First-principles data

Within LAK on r2SCAN geometries, an O atom (neighbours Ga at 1.93 Å (which has 5 O), In at 2.08 Å (5 O), Ga at 2.21 Å (4 O), In at 2.40 Å (6 O); 3.01 Å from the defect) at interstitial H (charge -1; as H on metal; nearest metals Ga at 1.6 Å, In at 2.1 Å, Ga at 3.0 Å, Ga at 3.1 Å and Ga at 3.4 Å) in amorphous oxide of In and Ga in the atomic ratio 2:1 (remark: such values missed their lab check; a learned potential made the glass; usually not the lowest form at this charge; the sign means little, as η is near 1) is found to have an electric quadrupole coupling constant C_Q of the O-17 nucleus of -2.40 MHz and a quadrupolar asymmetry of 0.92. the reaction of Ta(OH)2F3 with H2O to form Ta(OH)3F2 and HF in the gas phase was studied in transition-state theory with Eckart tunneling on r2SCAN-D4//ωB97X-D3(BJ) (remark: the same calculation in ωB97M-V missed its lab check on rates), where its log₁₀ of the rate coefficient in cm³ molecule⁻¹ s⁻¹ at 100 °C in the high-pressure limit equals -15.8, its log₁₀ of the rate coefficient in cm³ molecule⁻¹ s⁻¹ at 200 °C in the high-pressure limit equals -14.9, its log₁₀ of the rate coefficient in cm³ molecule⁻¹ s⁻¹ at 300 °C in the high-pressure limit equals -14.4 and its log₁₀ of the rate coefficient in cm³ molecule⁻¹ s⁻¹ at 400 °C in the high-pressure limit equals -14.1. the reaction Ru(C6H6)* → Ru(cyclo[CCHCHCHCHCH])* + H* on Ru/Si-terminated CsCl-type RuSi(110) precovered with 14.4 Si per nm² (supercell area of 0.97 nm²) was studied in harmonic transition-state theory on rev-vdW-DF2 (remark: this method missed its lab check on clean surfaces' barriers; the surface itself rearranges; the barrier may be too low, as DFT didn't follow the whole path), where its log₁₀ of the forward rate constant k_f (s⁻¹) at 200 °C equals -4.3, its log₁₀ of the forward rate constant k_f (s⁻¹) at 300 °C equals -1.2, its log₁₀ of the forward rate constant k_f (s⁻¹) at 400 °C equals 1.0 and its log10 of the reverse rate coefficient in s⁻¹ per surface site at 300 °C, for unit coverages of the reacting species equals 1.3. a C vacancy near the interface of SiO2 on 4H-SiC(11-20) (0.7 Å into the 4H-SiC from interface 1, at a site bonded to 4 Si) was studied in DFT-HSE06 (remark: one site in one model; includes a wider rearrangement of the stack; not converged with the cell's size; this method missed its lab check), where its fixed-geometry +2 → +1 level above the valence-band edge of 4H-SiC equals 2.37 eV, its Franck-Condon relaxation energy in charge state +1 after the vertical transition from +2 equals 1.19 eV, its fixed-geometry +1 → +2 level above the valence-band edge of 4H-SiC equals -0.01 eV, its Franck-Condon relaxation energy in charge state +2 after the vertical transition from +1 equals 1.19 eV and its ΔQ (+2/+1) equals 4.4 amu^½ Å. An isolated [0001] wire in vacuum, 1.07 nm in diameter, of Ti [P63/mmc, No. 194] (periodic cell containing 24 atoms) was studied in DFT-r2SCAN (remark: magnetic here, unlike the bulk, perhaps spuriously), where its mean change in bond length after relaxation, relative to the as-cut structure equals -1.9 % and its greatest width of the nanowire between atomic centres equals 8.7 Å. A Sr–Sr defect pair (Sr_Hf–Sr_Hf) in polar orthorhombic HfO2 [Pca21, No. 29] (charge 0, spin 1, about C1 symmetry, nucleus: O with 3 Hf at 2.12 to 2.22 Å and 1 O at 2.23 Å, 5.15 Å from the atom with the most spin) was studied in DFT-HSE06 (remark: the electron may be partly the host's own), where its isotropic ¹⁷O hyperfine constant A_iso equals -30.3 MHz, its axial component of the ¹⁷O hyperfine tensor, (A∥ − A_iso)/2 equals -36.9 MHz, its ¹⁷O nuclear quadrupole coupling e²Qq/h equals -6.11 MHz, its η_EFG equals 0.13, its atomic spin population (Voronoi partitioning) equals 0.453 electrons and its l = 0 projected spin population in the atom's PAW sphere equals 0.011 electrons. Within DFT-HSE06, As-site Te (Te_As) in Al8As7Sb [F-43m, No. 216] (site 24g of an ordered alloy, 4 Al neighbours, ⟨d⟩ = 2.47 Å) is found to have a nearest-neighbour distance d_NN of Te (neighbour: Al), charge +1 of 2.68 Å and a Te displacement from the ideal lattice site, charge state +1 of 0.01 Å. Within DFT-r2SCAN, a Zn atom (bonded to 4 O; 3.78 Å from the defect) at interstitial H (charge -1; as H on metal; nearest metals Zn at 1.7 Å, Zn at 1.8 Å, Ga at 3.0 Å, Ga at 3.1 Å and Ga at 3.1 Å) in amorphous oxide of Ga and Zn in the atomic ratio 1:1 (remark: such values missed their lab check; a learned potential made the glass; usually not the lowest form at this charge) is found to have a C_Q(⁶⁷Zn) of 33.9 MHz and a quadrupolar asymmetry of 0.70. Within ωB97M-V/C-PCM//B3LYP-D4, aqueous-phase scission of the silicon–nitrogen bond in SiF3-N(CH3)2 (a molecular model for SiCN) by the F⁻ ion (3 additional explicit water molecules, 1 M etchant, associative mechanism) (remark: this method missed its lab check; the change with temperature is unreliable; rough, as its top isn't a saddle; ωB97M-V's Si-N barriers are far below those from measured etch rates) is found to have a log10 of the Eyring rate constant per bond (s⁻¹) at 80 °C and 1 M etchant of 4.5. Within HSE06 on r2SCAN geometries, ordered Sn-for-Al substitution (1 per 8 Al sites) in aluminum nitride (AlN) [P63mc, No. 186] (wurtzite structure, neutral Al7SnN8 supercell, space group Cm, uniaxial tension along [0001], all other stress components relaxed) (remark: not checked against measurements; the cell distorts with no load, and only one orientation of that was followed; earlier instabilities weren't tested) is found to have an estimated ideal tensile strength σ_ideal at the r2SCAN peak-stress strain of 29.6 GPa. Within DFT-r2SCAN, the complex of an interstitial N atom and a substitutional P_Mo defect in Mo [Im-3m, No. 229] (supercell of 108 sites, d_pair = 1.73 Å, no host neighbors in common, CN(N–Mo) = 5) is found to have a relaxation volume change ΔV_rel on pairing of -2.4 Å³, a largest displacement among the host lattice atoms of 0.15 Å, a partial charge on nitrogen from Bader analysis of -1.74 e, a shortest N-Mo interatomic distance of 2.09 Å, a partial charge on phosphorus from Bader analysis of -0.09 e and a shortest P-Mo interatomic distance of 2.46 Å. A Zn–Ca defect pair (Zn_Al–Ca_Al) in α-Al2O3 [R-3c, No. 167] (energetically preferred configuration in each charge state) was studied in DD-r2SCAN (remark: not checked against measurements), where its Ω_rel at q = 0 equals 17.9 Å³, its slope of the defect formation energy versus biaxial strain in the (001) plane (tensile positive) for charge state 0 equals -516 meV/%, its strain derivative of the defect formation energy for uniaxial stress along [100] (tensile strain positive), charge state 0, minimum over defect orientations equals -261 meV/% and its maximum ∂E_form/∂ε over orientations, uniaxial tension along [100] with lateral relaxation, charge state 0 equals -133 meV/%. Within DFT-HSE06, Al-site Pt (Pt_Al) in gallium aluminum phosphide (GaAl3P4) [P-43m, No. 215] (atomically ordered alloy, each species in equilibrium with its pure elemental phase) (remark: a hybrid suits this metal reservoir poorly; not checked against measurements) is found to have an energy of formation for net charge -2 with the electron chemical potential at the VBM of 5.63 eV. The reaction C2H5* + H* → C2H6(g) (recombinative desorption) at two bonded surface atoms (Al-C2H5 and Sb-H) on otherwise adsorbate-free AlSb(110) surface (1.61 nm² supercell) was studied in RPBE//r2SCAN+rVV10 (remark: not checked against measurements), where its energy of reaction to the separated products equals -0.66 eV, its ΔE(ads. products), pre-desorption reaction energy equals -0.49 eV and its desorption energy E_des (gaseous product) equals -0.17 eV. Within rev-vdW-DF2, the band of the O-H stretch of OH bonded to two Zn (one mode per cell) at the reacting site after the step O-H* + O-SiH2(NEt2)* → (O)2SiH2* + HNEt2 (earlier: SiH2(NEt2)2 binds at O-H and loses NEt2 as HNEt2) on a-InGaZnO4 (6.9 OH/nm²) (1.2 nm² surface cell) (remark: not checked against measurements; one small patch, and a learned potential made the glass; the product may have lower forms) is found to have an IR intensity per cell with the field normal to the surface of 22 km/mol. Within RPBE//r2SCAN+rVV10, the etch step (*N)2SiF2 + CH3F(g) → (*N)SiF3 + *N(CH3) (CH3F breaking the Si-N back bond; once the site has reacted with 1 HF; the site also has a dative bond to *NH2) on β-Si3N4(0001) with 6.0 × 10¹⁴ F/cm² and 6.0 × 10¹⁴ NH/cm² (cell area 1.50 nm²) (remark: not checked against measurements; other bonds change too) is found to have a product energy relative to the separated reactants at the best site found of 1.02 eV. Within PBE0-D3(BJ)/SMD//B3LYP-D4, H2O2-mediated oxidation of the Ge–Ge bond of GeH(GeH3)(SiH3)-GeH3 (a molecular model of SiGe) in water (oxidation by a one-step mechanism, 1 mol dm⁻³ etchant, 3 explicit water molecules added) (remark: this method missed its lab check; another saddle is lower in this method; ωB97M-V's barriers for Ge and SiGe are far above those from measured etch rates) is found to have a log10 of the Eyring rate constant per bond (s⁻¹) at 25 °C and 1 M etchant of -16.1. Within optB88-vdW//rev-vdW-DF2, the reaction cyclo[C(CH2)CCHCHCH]* → cyclo[C(CH)CCHCHCH]* + H* on Si-terminated PtSi(011) (axes b < a < c) precovered with 15.8 Si per nm² (supercell area of 1.58 nm²) (remark: not checked against measurements; the surface itself rearranges; the layer rearranges into a lower form than its reference; an adsorbed state may be short-lived; the search may have missed a lower arrangement of the layer) is found to have a surface reaction energy ΔE, each adsorbate in its own cell of 0.18 eV. the wet-etch step in which OH⁻ breaks the Si-O bond of Si(OH)3-OH in water (4 additional explicit water molecules, 1 M etchant, associative mechanism) was studied in PBE0-D3(BJ)/SMD//B3LYP-D4 (remark: this method missed its lab check), where its maximum Gibbs energy rise from the reactants or any minimum to a later transition state at 25 °C equals 54.1 kJ/mol and its log10 of the Eyring rate constant per bond (s⁻¹) at 25 °C and 1 M etchant equals 3.3. A F–Be defect pair (F_O–Be_Ga) in β-Ga2O3 [C2/m, No. 12] (charge +1, spin 1/2, on the Ga site with 4 O at a mean 1.84 Å and the O site with 3 Ga at a mean 1.91 Å, about C1 symmetry, nucleus: Ga with 6 O at 1.91 to 2.13 Å, 2.13 Å from the atom with the most spin) was studied in PBEsol on HSE06 geometries (remark: the isotropic part lacks core polarization), where its isotropic hyperfine parameter a(⁶⁹Ga) equals -34.0 MHz and its anisotropic part (A∥ − a_iso)/2 of the ⁶⁹Ga hyperfine interaction equals -0.49 MHz. F diffusion along the Cu(111)/β-Si3N4(0001) coincidence interface (near-coincidence 9:1 cell, rotated through 0°, Si3N4 layer under -0.3% and -0.3% in-plane strain) was studied in RPBE (remark: the same calculation in r2SCAN missed its lab check; an idealized interface), where its segregation energy referenced to the solute's lowest-energy site in bulk Cu (negative values favor segregation) equals -2.54 eV. Within HSE06 on r2SCAN geometries, a Zn atom (bonded to 4 O; 3.31 Å from the defect) at an O vacancy holding two H (charge +2; as one H on metal and a hydroxyl; the missing O was bonded to 4 Zn; nearest metals Zn at 1.9 Å, Zn at 1.9 Å, Zn at 2.0 Å, Zn at 2.0 Å and Ga at 3.6 Å) in amorphous mixed oxide of indium, gallium and zinc in the atomic proportions 5:1:6 (remark: such values missed their lab check; a learned potential made the glass) is found to have a C_Q(⁶⁷Zn) of 22.9 MHz. the decomposition of CH3CH2OH* into CH3CH2O* and H* over Ir(111) with MeCp preadsorbed at 1.9 × 10¹⁴ cm⁻² (supercell area of 1.61 nm²) was studied in rev-vdW-DF2, where its r(O···H) of the scissile bond in the transition structure equals 1.43 Å, its TS imaginary mode frequency with a frozen slab (absolute value) equals 919 cm-1, its net atomic Bader charges summed over the adsorbate in the transition state equals -0.25 e and its ZPVE correction to the forward barrier height equals -0.20 eV. Within DFT-r2SCAN, the Al-W pair (Al on Cu's site and W on Cu's site) in Cu [Fm-3m] (108-site supercell, 3.55 Å apart, on lattice sites 3.57 Å apart, sharing 4 host neighbours) is found to have a shortest W-Cu interatomic distance of 2.57 Å and an off-center displacement of W of 0.01 Å. the aqueous cleavage of the Ge-Ge bond of Ge(OGeH3)2(GeH3)-GeH3 (a cluster model of germanium under its native oxide) by HF (3 additional explicit water molecules, 1 M etchant, associative mechanism) was studied in ωB97M-V/SMD//B3LYP-D4 (remark: this method missed its lab check; no saddle was found, so a constrained structure stands in for it), where its ΔG(separated reactants → TS2) for Ge–Ge bond cleavage at 25 °C equals 123.8 kJ/mol. an O vacancy near the interface of orthorhombic HfO2(100) on amorphous SiO2 (1.9 Å into the amorphous SiO2 from interface 1, total charge 0, reaction: Si-Si + H2 → Si-H + H-Si) was studied in HISS (remark: one path at one site in one model; may include a change elsewhere in the stack; not checked against measurements), where its initial-state energy relative to the isolated neutral site and gas-phase H2 equals 0.18 eV and its ΔE_TS vs. neutral site + H2(g) equals 2.73 eV. Within DFT-r2SCAN, Cl migration by the interstitial mechanism in Mo2C [Pbcn] (at the highest saddle for diffusion in three dimensions, Cl next to 4 Mo and 3 C, host C displaced off the lattice sites) is found to have a partial charge on chlorine from Bader analysis of -0.75 e and a Cl Bader volume of 13.6 Å³. A H–Mn defect pair (H_i–Mn_Ga) in wurtzite GaN [P63mc, No. 186] (energetically preferred configuration in each charge state) was studied in DD-r2SCAN (remark: not checked against measurements), where its minimum eigenvalue of the elastic dipole tensor P(q = +1), electron chemical potential at the VBM (positive for a defect that expands the host) equals 5.2 eV, its intermediate principal value of the force dipole tensor (elastic dipole, positive for dilation of the crystal) in the +1 charge state, E_F at the valence band top equals 10.7 eV and its largest principal value of the elastic dipole tensor in charge state +1 with the Fermi level at the VBM (positive for lattice expansion) equals 12.9 eV. Within RPBE on r2SCAN geometries, Y diffusion by exchange with a vacancy in titanium boride (TiB2) [P6/mmm, No. 191] (substitutional on the Ti site, paired with V_Ti) (remark: not checked against measurements; may not be converged with the cell's size) is found to have a solute–vacancy binding energy (positive = attractive) of -0.10 eV. a pair of neutral Ta and Hg atoms in vacuum (most stable electronic state found, E = 0 for the dissociated atoms) was studied in scalar-relativistic MP2 (remark: not checked against measurements), where its potential energy of interaction with the atoms 0.9 Å apart equals 520.7 eV, its potential energy of interaction with the atoms 1 Å apart equals 319.3 eV and its potential energy of interaction with the atoms 1.1 Å apart equals 200.5 eV. Within DFT-HSE06, Si on Al's site next to Si on Al's site in zinc-blende AlAs [F-43m] (in its lowest form at each charge) (remark: not checked against measurements) is found to have an Ω_rel at q = 0 of -5.8 Å³, a minimum dE_f/dε over defect orientations for biaxial tensile strain in the (001) plane, charge state 0 of 13 meV/%, a max. slope of formation energy vs. (001) biaxial tensile strain across orientational variants of the defect, charge 0 of 37 meV/%, a strain derivative of the defect formation energy for uniaxial stress along [110] (tensile strain positive), charge state 0, minimum over defect orientations of -19 meV/% and a maximum ∂E_form/∂ε over orientations, uniaxial tension along [110] with lateral relaxation, charge state 0 of 35 meV/%. The band of the antisymmetric C-H stretch of CH3 bonded to N (the higher in wavenumber of 2 such; 2 modes per cell) at the reacting site after the step SiMe3(NMe2) → SiMe3* + NMe2* on uncovered InP(110) (1.5 nm² surface cell) was studied in DFT-PBEsol (remark: not checked against measurements; the product may have lower forms; rough, from few k-points), where its total in-plane IR intensity per cell (both components added) equals 54 km/mol.